{"formula": "Mg2WRh3", "sg": "P4/mmm", "xc": "DFT-r2SCAN", "W-5d N(E_F) per eV per W atom": 0.95, "Rh-4d N(E_F) per eV per Rh atom": 0.64}
{"formula": "MnGa5", "sg": "I4/mcm", "xc": "DFT-r2SCAN", "Mn-3d N(E_F) per eV per Mn atom": 0.78, "Ga-4s N(E_F) per eV per Ga atom": 0.068, "Ga-4p N(E_F) per eV per Ga atom": 0.30}
{"formula": "SrAu2Ga5", "sg": "C2/m", "xc": "DFT-r2SCAN", "Sr-4d N(E_F) per eV per Sr atom": 0.23, "Au-5d N(E_F) per eV per Au atom": 0.086, "Ga-4s N(E_F) per eV per Ga atom": 0.068, "Ga-4p N(E_F) per eV per Ga atom": 0.26}
{"formula": "Tl4TeSe4", "sg": "C2/m", "xc": "r²SCAN+rVV10", "Tl-6s N(E_F) per eV per Tl atom": 0.003, "Tl-6p N(E_F) per eV per Tl atom": 0.001, "Te-5s N(E_F) per eV per Te atom": 0.001, "Te-5p N(E_F) per eV per Te atom": 0.009, "Se-4p N(E_F) per eV per Se atom": 0.008}
{"formula": "Pd6AgAu", "sg": "P4/mmm", "xc": "DFT-r2SCAN", "Pd-4d N(E_F) per eV per Pd atom": 1.20, "Ag-4d N(E_F) per eV per Ag atom": 0.048, "Au-5d N(E_F) per eV per Au atom": 0.13}
{"formula": "YbCdSn", "sg": "P-62m", "xc": "DFT-r2SCAN", "Yb-5d N(E_F) per eV per Yb atom": 0.11, "Yb-4f N(E_F) per eV per Yb atom": 0.17, "Cd-4d N(E_F) per eV per Cd atom": 0.004, "Sn-5s N(E_F) per eV per Sn atom": 0.020, "Sn-5p N(E_F) per eV per Sn atom": 0.076}
{"formula": "WMn4Al3", "sg": "P4/mmm", "xc": "DFT-r2SCAN", "W-5d N(E_F) per eV per W atom": 0.052, "Mn-3d N(E_F) per eV per Mn atom": 0.47, "Al-3p N(E_F) per eV per Al atom": 0.10}
{"formula": "SrMg5Sn3", "sg": "Cmcm", "xc": "DFT-r2SCAN", "Sr-4d N(E_F) per eV per Sr atom": 0.055, "Sn-5s N(E_F) per eV per Sn atom": 0.003, "Sn-5p N(E_F) per eV per Sn atom": 0.15}
{"formula": "Rh5SnB2", "sg": "Immm", "xc": "DFT-r2SCAN", "Rh-4d N(E_F) per eV per Rh atom": 0.67, "Sn-5s N(E_F) per eV per Sn atom": 0.084, "Sn-5p N(E_F) per eV per Sn atom": 0.23, "B-2p N(E_F) per eV per B atom": 0.13}
{"formula": "La5Co", "sg": "C2/m", "xc": "DFT-r2SCAN", "La-5d N(E_F) per eV per La atom": 0.84, "La-4f N(E_F) per eV per La atom": 0.094, "Co-3d N(E_F) per eV per Co atom": 0.60}
{"formula": "NiPtSb", "sg": "P2_1/m", "xc": "DFT-r2SCAN", "Ni-3d N(E_F) per eV per Ni atom": 0.37, "Pt-5d N(E_F) per eV per Pt atom": 0.21, "Sb-5s N(E_F) per eV per Sb atom": 0.064, "Sb-5p N(E_F) per eV per Sb atom": 0.24}
{"formula": "Ba3Ag4Zn4", "sg": "Immm", "xc": "DFT-r2SCAN", "Ba-5d N(E_F) per eV per Ba atom": 0.90, "Ag-4d N(E_F) per eV per Ag atom": 0.030, "Zn-3d N(E_F) per eV per Zn atom": 0.005}
{"formula": "Ca2PdAs2", "sg": "C2/m", "xc": "DFT-r2SCAN", "Ca-3d N(E_F) per eV per Ca atom": 0.16, "Pd-4d N(E_F) per eV per Pd atom": 0.068, "As-4s N(E_F) per eV per As atom": 0.029, "As-4p N(E_F) per eV per As atom": 0.21}
{"formula": "cubic antiperovskite copper palladium nitride", "xc": "DFT-r2SCAN", "Pd-4d N(E_F) per eV per Pd atom": 0.054, "Cu-3d N(E_F) per eV per Cu atom": 0.033, "N-2p N(E_F) per eV per N atom": 0.044}
{"formula": "MnPd4Te", "sg": "C2/m", "xc": "DFT-r2SCAN", "Mn-3d N(E_F) per eV per Mn atom": 0.20, "Pd-4d N(E_F) per eV per Pd atom": 0.24, "Te-5s N(E_F) per eV per Te atom": 0.071, "Te-5p N(E_F) per eV per Te atom": 0.43}
{"formula": "Ta6Nb5Au", "sg": "Immm", "xc": "DFT-r2SCAN", "Ta-5d N(E_F) per eV per Ta atom": 0.88, "Nb-4d N(E_F) per eV per Nb atom": 0.96, "Au-5d N(E_F) per eV per Au atom": 0.17}
{"formula": "ScPt2Si2", "sg": "C2/m", "xc": "DFT-r2SCAN", "Sc-3d N(E_F) per eV per Sc atom": 0.55, "Pt-5d N(E_F) per eV per Pt atom": 0.17, "Si-3p N(E_F) per eV per Si atom": 0.19}
{"formula": "Ca3La2Au4", "sg": "P2_1/c", "xc": "DFT-r2SCAN", "Ca-3d N(E_F) per eV per Ca atom": 0.42, "La-5d N(E_F) per eV per La atom": 1.42, "La-4f N(E_F) per eV per La atom": 0.13, "Au-5d N(E_F) per eV per Au atom": 0.050}
{"formula": "MoPt6In", "sg": "P4/mmm", "xc": "DFT-r2SCAN", "Mo-4d N(E_F) per eV per Mo atom": 1.28, "Pt-5d N(E_F) per eV per Pt atom": 0.44, "In-5s N(E_F) per eV per In atom": 0.015, "In-5p N(E_F) per eV per In atom": 0.21}
{"formula": "Sc3Ni11Ge4", "sg": "P6_3/mmc", "xc": "DFT-r2SCAN", "Sc-3d N(E_F) per eV per Sc atom": 0.62, "Ni-3d N(E_F) per eV per Ni atom": 0.80, "Ge-4s N(E_F) per eV per Ge atom": 0.051, "Ge-4p N(E_F) per eV per Ge atom": 0.44}
{"formula": "ZrCd3", "sg": "Pm-3m", "xc": "DFT-r2SCAN", "Zr-4d N(E_F) per eV per Zr atom": 2.12, "Cd-4d N(E_F) per eV per Cd atom": 0.015}
{"formula": "Sc2MgFe", "sg": "P4/mmm", "xc": "DFT-r2SCAN", "Sc-3d N(E_F) per eV per Sc atom": 0.62, "Fe-3d N(E_F) per eV per Fe atom": 1.20}
{"formula": "NdRh3B2", "sg": "P6/mmm", "xc": "DFT-r2SCAN", "Nd-5d N(E_F) per eV per Nd atom": 0.54, "Rh-4d N(E_F) per eV per Rh atom": 0.46, "B-2p N(E_F) per eV per B atom": 0.29}
{"formula": "CaGeSi", "sg": "R-3m", "xc": "DFT-r2SCAN", "Ca-3d N(E_F) per eV per Ca atom": 0.16, "Ge-4s N(E_F) per eV per Ge atom": 0.003, "Ge-4p N(E_F) per eV per Ge atom": 0.045, "Si-3p N(E_F) per eV per Si atom": 0.14}